First-principles data

According to PBE0-D3(BJ)//ωB97X-D3(BJ), the reactant complex of the gas-phase oxidative addition RhCp + H2S → RhHCp(SH) (triplet) (remark: not checked against measurements) has a ΔH(298 K) relative to separated reactants of -109.1 kJ mol⁻¹. At the r²SCAN+rVV10 level, the reaction Si-O + H2S → Si-SH + H-O of one molecule with one Si-O bond in amorphous SiOCN with 11% H (modelled as Si40O40N18C10H14) (at one 1.68 Å bond picked for a low product, with the attacked Si bonded to 2 O, 1 N and 1 C, and the leaving O to 2 Si at an angle of 153° to the bond) (remark: this method missed its lab check on reaction energies; the glass is a bond-switching model) shows an energy change on reaction, starting from the free gas and the gas-free glass (negative when favoured) of -0.25 eV. At the RPBE level, 3-atom Pd cluster on the Al(111) surface (most stable configuration found, no reaction with the surface) (remark: the same calculation in r2SCAN+rVV10 missed its lab check; this method wrongly makes the bulk metal magnetic) shows an energy per atom relative to the bulk metal of -0.68 eV. According to one-shot HSE06 on r²SCAN+rVV10 orbitals and geometries, a substrate-free HfO2 film with a thickness of 6 cation layers, cut parallel to the (111) plane of the polar Pca21 crystal (polar c axis, 1×2 cell, 2 OH⁻ on the P+ face, 2 H⁺ on the P− face and 1 Si_Hf per 90 Å², Si in the P+ surface cation layer) (remark: not checked against measurements) has a Si solution energy E_sol (α-cristobalite as source, monoclinic HfO2 as by-product) of 0.626 eV per Si.